formula	space group	system	method	remark	result
the gas-phase dissociative ionization e⁻ + IrCl(CO) → Ir(CO)⁺ + Cl + 2 e⁻	-	-	PBE0-D3(BJ)//ωB97X-D3(BJ)	not checked against measurements	0 K thermochemical threshold energy 12.07 eV
wurtzite GaN	P63mc	Sn on Ga's site next to a vacancy of Ga, net spin 1 μB at charge -1 and 0 μB at charge -2	DFT-r2SCAN	such values missed their lab check	E_rel (q = -1, from the q = -2 geometry) 0.37 eV; dimensionless Huang–Rhys coupling constant S for the defect relaxing in charge state -1 from its charge -2 geometry 8.5; ħΩ (charge -1, -1/-2 configuration coordinate) 33 meV; E_rel (q = -2, from the q = -1 geometry) 0.52 eV; dimensionless Huang–Rhys coupling constant S for the defect relaxing in charge state -2 from its charge -1 geometry 11; ħΩ (charge -2, -1/-2 configuration coordinate) 40 meV
wurtzite Al0.67Sc0.33N co-doped with Zn on 2.08% of cation sites and O on 2.08% of anion sites	-	unstressed, disorder represented by a single Al31Sc16ZnN47O quasirandom cell	DFT-r2SCAN	not checked against measurements	a-axis length 3.269 angstrom; c-axis lattice parameter 5.000 angstrom
clean (100)-oriented tungsten surface	-	one impact of a neutral 15 eV He atom, normal incidence, impact parameters 1.41 and 1.74 Å to two top-layer W atoms, slab at 0 K, depth measured from the topmost host atom, positive inward	r2SCAN molecular dynamics	one trajectory, not a mean	E_kin,slab(t = 0.5 fs) 0.00 eV; E_kin,slab(t = 2.9 fs) 0.00 eV; E_kin,slab(t = 5.4 fs) 0.00 eV; E_kin,slab(t = 7.8 fs) 0.00 eV; E_kin,slab(t = 10.5 fs) 0.01 eV; E_kin,slab(t = 13.5 fs) 0.05 eV
Cu (111), bare	-	HfI4 adsorbed on a full inhibitor layer of acetylacetone (enol) (bound by Hacac → C5H7O2* + ½ H2; 2.7 per nm²), less one molecule per cell,, supercell area of 1.48 nm²	transition-state theory on optB88-vdW//r2SCAN+rVV10	not checked against measurements; the inhibitors move aside, over an unknown barrier; with estimated vibrations	activation energy for molecular desorption from the Arrhenius equation at 250 °C 3.09 eV; log10 of the molecular desorption rate constant in s⁻¹ at 150 °C -18.6; log10 of the molecular desorption rate constant in s⁻¹ at 250 °C -11.5; log10 of the molecular desorption rate constant in s⁻¹ at 350 °C -6.8
(010) 180° DW in polar Pca21-phase Zr0.806Ti0.194O2	-	tetragonal distortion pattern preserved across the wall, polar layers aligned, single random configuration of 216 sites	r2SCAN on r2SCAN+rVV10 geometries	not checked against measurements; the walls aren't all flat	domain-wall energy 49 mJ/m²
trigonal Ni2Ga3	P-3m1	-	r2SCAN + Boltzmann transport	this method missed its lab check	phonon-limited electrical resistivity along a at 295 K 6.11 uOhm cm; phonon-limited electrical resistivity along c at 295 K 8.91 uOhm cm; phonon-limited electrical resistivity at 295 K, averaged over directions 6.82 uOhm cm
gaseous MoF2Cl2	-	name: dichlorodifluoromolybdenum	binary-encounter-Bethe (BEB) theory on Hartree-Fock orbitals with an ωB97M-V threshold	not checked against measurements; Hartree-Fock's electronic state may differ from DFT's	total electron impact ionisation cross-section at 70 eV 11.2 Å²; total electron impact ionisation cross-section at 100 eV 11.3 Å²; total electron impact ionisation cross-section at 200 eV 9.47 Å²; total electron impact ionisation cross-section at 500 eV 5.84 Å²; total electron impact ionisation cross-section at 1000 eV 3.62 Å²